DFT results

Crystal; Symmetry; System; Method; Net spin on all the Al atoms [electrons]; Net spin on all the B atoms [electrons]; Net spin on all the N atoms [electrons]; Net spin on all the Sc atoms [electrons]
wurtzite AlN; P63mc; B on Al's site next to Sc on Al's site, charge +1, spin 1/2, about Cs symmetry; PBEsol on HSE06 geometries; 0.02; 0.00; 0.97; 0.00